Crystal; Space group; Method; Result
InCuO; P-42m; MACE-MPA-0 (machine-learned potential); E_form -0.5 eV/atom
Pd2AgRu; #225; r²SCAN; "density of states N(E) averaged over approximately EF ± 0.2 eV 0.730 states/eV per atom; Fermi velocity averaged over the Fermi surface 3.006 10⁵ m/s; spin polarization near EF -63.46 %; largest atomic spin magnetic moment 2.329 Bohr magnetons"